Simulation summary

| Crystal | Space group | Functional | Remark | Formation energy from the elements [eV/atom] |
|---|---|---|---|---|
| In4AlPAs4 | Imm2 | HSE06 | - | -0.40 |
| Nb2Cr3Mo | R-3m | HSE06 | - | 0.57 |
| SrRhSi6 | P4/mmm | r2SCAN+SOC | - | -0.28 |
| WNb2Al | P4/mmm | PET-OMAD-S (machine-learned potential) | - | -0.13 |
| Gd3RhZn2 | P4/mmm | r2SCAN | - | -0.48 |
| Pb2PtSeS2 | C2/c | MACE-MPA-0 (machine-learned potential) | - | -0.33 |
| V3WRu2 | P4/mmm | LDA | - | -0.20 |
| FrNaCuPo2 | I-4m2 | PET-MAD-S 1.6 (machine-learned potential) | doubtful: it relaxed to a cell whose proportions differ from the given one's by over 8% | -0.47 |
| Sc3Pd2Ni | P4/mmm | LDA | - | -0.78 |
| MoSi4C5 | P3m1 | MACE-MPA-0 (machine-learned potential) | - | -0.10 |
| MgCrO2 | P4/mmm | r2SCAN | not the ground state | -2.26 |
| K2PtS2 | Cmc21 | PET-OMat-S (machine-learned potential) | - | -0.94 |